Formula  Space group  Functional  Result
KTaOBr$_4$  C2  the Bethe-Salpeter equation (on r2SCAN's bands)  total oscillator strength of the lowest bright exciton 0.47 per nm³; ΔE$_{ST}$ 399.6 meV; oscillator strength f of the lowest-energy bright exciton, maximized over light polarization 1.4 per nm³; Bethe-Salpeter binding energy E$_b$ of the first singlet exciton 1.004 eV; energy offset ΔE of the lowest optically bright exciton from the lowest singlet state 70 meV
MgI$_2$·2H$_2$O  C2/m  the Bethe-Salpeter equation (on r2SCAN's bands)  total oscillator strength of the lowest bright exciton 1.47 per nm³; Bethe-Salpeter binding energy E$_b$ of the first singlet exciton 0.480 eV; energy offset ΔE of the lowest optically bright exciton from the lowest singlet state 0.000 meV
Li(NH$_3$)I  Cmc2$_1$  the Bethe-Salpeter equation (on r2SCAN's bands)  total oscillator strength of the lowest bright exciton 2.03 per nm³; ΔE$_{ST}$ 94.2 meV; Bethe-Salpeter binding energy E$_b$ of the first singlet exciton 0.678 eV; energy offset ΔE of the lowest optically bright exciton from the lowest singlet state 0.000 meV
ZnSb$_2$F$_8$  C2/m  the Bethe-Salpeter equation (on r2SCAN's bands)  total oscillator strength of the lowest bright exciton 3.50 per nm³; ΔE$_{ST}$ 876.3 meV; oscillator strength f of the lowest-energy bright exciton, maximized over light polarization 10.5 per nm³; Bethe-Salpeter binding energy E$_b$ of the first singlet exciton 1.233 eV; energy offset ΔE of the lowest optically bright exciton from the lowest singlet state 243 meV; energy of the first non-dark singlet exciton relative to the lowest singlet 243 meV
ordered Na$_{0.5}$Li$_{1.5}$S  P4/nmm  the Bethe-Salpeter equation (on r2SCAN's bands)  total oscillator strength of the lowest bright exciton 0.71 per nm³; oscillator strength f of the lowest-energy bright exciton, maximized over light polarization 1.1 per nm³; Bethe-Salpeter binding energy E$_b$ of the first singlet exciton 0.434 eV; energy offset ΔE of the lowest optically bright exciton from the lowest singlet state 180 meV; energy of the first non-dark singlet exciton relative to the lowest singlet 180 meV
C$_3$N$_3$Cl$_3$ (cyanuric chloride)  C2/c  the Bethe-Salpeter equation (on r2SCAN's bands)  total oscillator strength of the lowest bright exciton 0.20 per nm³; lowest-exciton singlet-triplet energy gap ΔE$_{ST}$ 254.7 meV; oscillator strength f of the lowest-energy bright exciton, maximized over light polarization 0.6 per nm³; Bethe-Salpeter binding energy E$_b$ of the first singlet exciton 2.641 eV; energy offset ΔE of the lowest optically bright exciton from the lowest singlet state 282 meV
KSb(PO$_4$)$_2$  R$\bar{3}$  the Bethe-Salpeter equation (on r2SCAN's bands)  total oscillator strength of the lowest bright exciton 0.13 per nm³; ΔE$_{ST}$ 228.6 meV; oscillator strength f of the lowest-energy bright exciton, maximized over light polarization 0.2 per nm³; Bethe-Salpeter binding energy E$_b$ of the first singlet exciton 1.363 eV; energy offset ΔE of the lowest optically bright exciton from the lowest singlet state 202 meV
Cs2AgScCl6  Fm-3m  the Bethe-Salpeter equation (on r2SCAN's bands)  total oscillator strength of the lowest bright exciton 0.71 per nm³; ΔE$_{ST}$ 212.0 meV; Bethe-Salpeter binding energy E$_b$ of the first singlet exciton 0.991 eV; energy offset ΔE of the lowest optically bright exciton from the lowest singlet state 40 meV
lithium magnesium indium chloride Li$_6$Mg$_5$In$_4$Cl$_{20}$  I4/mmm  the Bethe-Salpeter equation (on r2SCAN's bands)  total oscillator strength of the lowest bright exciton 2.32 per nm³; ΔE$_{ST}$ 728.9 meV; oscillator strength f of the lowest-energy bright exciton, maximized over light polarization 3.5 per nm³; Bethe-Salpeter binding energy E$_b$ of the first singlet exciton 0.464 eV; energy offset ΔE of the lowest optically bright exciton from the lowest singlet state 0.000 meV; energy of the first non-dark singlet exciton relative to the lowest singlet 0.000 meV
CdCl$_2$·2H$_2$O  C2/m  the Bethe-Salpeter equation (on r2SCAN's bands)  total oscillator strength of the lowest bright exciton 2.12 per nm³; ΔE$_{ST}$ 162.8 meV; Bethe-Salpeter binding energy E$_b$ of the first singlet exciton 0.929 eV; energy offset ΔE of the lowest optically bright exciton from the lowest singlet state 570 meV
α-sodium tetraborate  -  the Bethe-Salpeter equation (on r2SCAN's bands)  total oscillator strength of the lowest bright exciton 0.11 per nm³; oscillator strength f of the lowest-energy bright exciton, maximized over light polarization 0.3 per nm³; Bethe-Salpeter binding energy E$_b$ of the first singlet exciton 1.367 eV; energy offset ΔE of the lowest optically bright exciton from the lowest singlet state 0.000 meV; energy of the first non-dark singlet exciton relative to the lowest singlet 0.000 meV